DFT results

Na2LaSbTeS3 in Pm was studied in r2SCAN+D3(BJ)-ATM (remark: doubtful), where its electron effective mass equals 0.32 electron masses.
A neutral N vacancy in Ba2AuN2 in P-1 (30-atom cell) was studied in GGA-PBEsol, where its density of states within about 0.4 eV of the Fermi level equals 0.489 states/eV per atom.